Simulation summary

r²SCAN on HSE06 geometries predicts that Ti on Hf's site in HfO2 in Pca21 (charge +1, spin 1/2, about C1 symmetry, nucleus: O with 3 Hf at 2.05 to 2.16 Å, 2.73 Å from the atom with the most spin) (remark: a lower, rearranged state exists; the electron may be partly the host's own; in a test radical the isotropic part was over 25% off the all-electron value) has an isotropic hyperfine interaction with the oxygen-17 nucleus of -8.28 MHz and a uniaxial hyperfine constant b of the oxygen-17 nucleus (A∥ = a + 2b) of -8.35 MHz.
PBEsol at r²SCAN's lattice predicts that the N_{O}–Ge_{Y} pair in cubic O3Y2 (C1 geometry, q = -2) has a nitrogen–germanium bond distance in the defect center of 1.868 angstrom.